Computed values

formula & symmetry & system & functional & net magnetic moment [μB per atom] \\
\hline
AgFe2SbTe4 & Aem2, no. 39 & biaxially strained by +1.2% in the (001) plane & DFT (PBEsol) & 0.03 \\
VMnCo4Ga2 & R-3m & R-3m order with 100% unlike pairs & DFT (PBEsol) & 0.75 \\
Co6CuAg & Pmm2, no. 25 & - & MS-B86bl & 1.37 \\
KFeO6Cl & P312, no. 149 & at p = 5 GPa & B1WC & 0.22 \\